{"compound": "La3AgSnS7", "space_group": "No. 173", "method": "DFT-HSE06", "lattice constant a [angstrom]": 10.46, "cell length c [angstrom]": 6.036, "experimental value": "a = 10.378, c = 5.99 Å (hexagonal)"}
{"compound": "CrFCl2", "space_group": "No. 71", "system": "S incorporated on the Cl sublattice, 1 of 16 replaced", "method": "r2SCAN+rVV10", "lattice constant a [angstrom]": 3.357, "b-axis lattice constant [angstrom]": 3.808, "cell length c [angstrom]": 11.71, "average distance from the impurity site to the 2 nearest atoms [angstrom]": 2.319, "ΔV_atom/V_atom [%]": 0.089}
{"compound": "SnGe2Si4", "space_group": "No. 1", "system": "Sb incorporated on the Sn sublattice (next to 1 Ge, 1 Si and 2 Sn), 1 of 4 replaced", "method": "DFT-r2SCAN", "lattice constant a [angstrom]": 3.990, "b-axis lattice constant [angstrom]": 6.920, "cell length c [angstrom]": 12.02, "average distance from the impurity site to the 4 nearest atoms [angstrom]": 2.691, "ΔV_atom/V_atom [%]": -0.063}
{"compound": "monoclinic LaNbO4", "system": "Ag incorporated on the Nb sublattice, 1 of 4 replaced", "method": "DFT-HSE06", "lattice constant a [angstrom]": 7.155, "b-axis lattice constant [angstrom]": 11.38, "cell length c [angstrom]": 5.127, "average distance from the impurity site to the 4 nearest atoms [angstrom]": 1.975, "ΔV_atom/V_atom [%]": -1.626}
{"compound": "NbIr", "space_group": "No. 123", "system": "Ta incorporated on the Nb sublattice, 1 of 16 replaced", "method": "DFT-r2SCAN", "lattice constant a [angstrom]": 2.864, "cell length c [angstrom]": 3.864, "average distance from the impurity site to the 12 nearest atoms [angstrom]": 2.827, "ΔV_atom/V_atom [%]": 0.026}
{"compound": "In3Al3P5Sb", "space_group": "No. 156", "system": "Pb incorporated on the Al sublattice (site 2 of 3), 1 of 12 replaced", "method": "DFT-r2SCAN", "lattice constant a [angstrom]": 4.103, "cell length c [angstrom]": 20.41, "average distance from the impurity site to the 4 nearest atoms [angstrom]": 2.789, "ΔV_atom/V_atom [%]": 1.791}
{"compound": "TiVInC", "space_group": "No. 164", "method": "DFT-r2SCAN", "lattice constant a [angstrom]": 3.079, "cell length c [angstrom]": 13.77}
{"compound": "NaSr2LaS4", "space_group": "P2/m", "method": "DFT-r2SCAN", "lattice constant a [angstrom]": 7.230, "b-axis lattice constant [angstrom]": 4.249, "cell length c [angstrom]": 7.272}
{"compound": "gamma-GaSe", "system": "Bi incorporated on the Ga sublattice (site 1 of 2), 1 of 14 replaced", "method": "r2SCAN+D3(BJ)", "lattice constant a [angstrom]": 3.831, "cell length c [angstrom]": 23.96, "average distance from the impurity site to the 4 nearest atoms [angstrom]": 2.810, "ΔV_atom/V_atom [%]": 3.465}
{"compound": "VCrB2", "space_group": "No. 38", "system": "W incorporated on the vanadium sublattice, 1 of 7 replaced", "method": "DFT-r2SCAN", "lattice constant a [angstrom]": 2.938, "b-axis lattice constant [angstrom]": 2.985, "cell length c [angstrom]": 7.932, "average distance from the impurity site to the 7 nearest atoms [angstrom]": 2.260, "ΔV_atom/V_atom [%]": 1.417}
{"compound": "In3B2As4Sb", "space_group": "No. 1", "system": "S incorporated on the As sublattice (site 2 of 4), 1 of 16 replaced", "method": "DFT-r2SCAN", "lattice constant a [angstrom]": 3.967, "b-axis lattice constant [angstrom]": 5.618, "cell length c [angstrom]": 10.76, "average distance from the impurity site to the 4 nearest atoms [angstrom]": 2.597, "ΔV_atom/V_atom [%]": -0.190}
{"compound": "VPt3S8", "space_group": "P-3m1", "method": "r2SCAN+D3(BJ)", "lattice constant a [angstrom]": 3.503, "cell length c [angstrom]": 20.79}